Computed values

Compound & Space group & Functional & Colour CIELAB (L*) & Colour CIELAB (a*) & Colour CIELAB (b*) & Colour CIELAB (C*) \\
\hline
NiPd2Te4 & C2/m & r2SCAN & 85 & 0.00 & 7 & 7 \\
LaHf₂Rh₂ & I4/mmm, #139 & r2SCAN & 76 & 1 & 3 & 3 \\
Ti₄ZnPN₂ & P6̄m2, #187 & r2SCAN & 77 & 0.00 & -2 & 2 \\
Sr₂Pd₄AuSn₃ & P4̄m2, #115 & r2SCAN & 80 & 5 & 10 & 11 \\
Ca2Ga3Al2 & C2/m & r2SCAN & 83 & 0.00 & 1 & 1 \\
BaNi2Zn9 & I41/amd & r2SCAN & 82 & -1 & 1 & 1 \\
NiIr₃ & P6̄m2, #187 & r2SCAN & 86 & -1 & 1 & 1 \\
Ba3InSn8 & P3m1 & r2SCAN & 86 & 0.00 & -1 & 1 \\
CaNiAl4 & Cmcm & r2SCAN & 81 & 2 & 0.00 & 2 \\
Hf₃PdPt₂In₂Al & Amm2, #38 & r2SCAN & 79 & -2 & 1 & 2 \\
Ba₂Sr₂Sn₁₅ & R3̄m, #166 & r2SCAN & 86 & -1 & 0.00 & 1 \\
Cu11Sb3 & Amm2 & r2SCAN & 83 & 0.00 & 3 & 3 \\
La2Pt4As3P & P-4m2 & r2SCAN & 72 & 0.00 & 0.00 & 0.00 \\
TiAgIn2 & P4/mmm & r2SCAN & 76 & 0.00 & -1 & 1 \\
Sc3NiIr & Pmmn & r2SCAN & 76 & -2 & 4 & 5 \\
Sr₄Sn₅Ge₂ & P2/m, #10 & r2SCAN & 74 & 1 & -2 & 2 \\
Pd₃AgAu₄ & C2/m, #12 & r2SCAN & 81 & 1 & 4 & 4 \\
Ir₂Al₅ & Cccm, #66 & r2SCAN & 74 & -2 & 2 & 3 \\
TiTa₅Nb₂ & I4/mmm, #139 & r2SCAN & 71 & 10 & -3 & 10 \\
CaRu₂GeP & I4mm, #107 & r2SCAN & 73 & -4 & 6 & 7 \\
Mg3Ga13 & Amm2 & r2SCAN & 96 & 0.00 & 0.00 & 0.00 \\
LaYCu & I4mm, #107 & r2SCAN & 80 & 2 & 3 & 3 \\
BaZrIr & P4/nmm & r2SCAN & 69 & -6 & -3 & 7 \\
ScAl₅ & Cmmm, #65 & r2SCAN & 88 & 1 & 0.00 & 1 \\
Mg₅Pd₃ & P6̄2m, #189 & r2SCAN & 82 & 2 & 1 & 2 \\
Sr₂Au₄InSn₃ & P4̄m2, #115 & r2SCAN & 80 & 3 & 7 & 7 \\
HfV₃B₄ & Pmm2, #25 & r2SCAN & 75 & 2 & 1 & 2 \\
Mg₂AuGa & Fm3̄m, #225 & r2SCAN & 96 & 0.00 & 2 & 2 \\
Ta₄Mn₃Co & Pmmm, #47 & r2SCAN & 80 & 0.00 & 0.00 & 0.00 \\
TaNb14W & Cmmm & r2SCAN & 78 & 1 & -2 & 2 \\
Mg3RhPt2 & P4/mmm & r2SCAN & 86 & 2 & 8 & 9 \\
CrIrBe4 & F-43m & r2SCAN & 75 & -3 & 3 & 4 \\